With r²SCAN, we obtain for L21 Ru2MnGa an average linear CTE at 100 K of 5.2 ×10⁻⁶ K⁻¹, an average linear CTE at 200 K of 8.2 ×10⁻⁶ K⁻¹, an average linear CTE at 300 K of 9.1 ×10⁻⁶ K⁻¹, an average linear CTE at 400 K of 9.5 ×10⁻⁶ K⁻¹, an average linear CTE at 500 K of 9.7 ×10⁻⁶ K⁻¹ and an average linear CTE at 700 K of 10.0 ×10⁻⁶ K⁻¹. With r²SCAN, we obtain for Mg3Ti2Al18 (Fd-3m) an average linear CTE at 1000 K of 16.4 ×10⁻⁶ K⁻¹.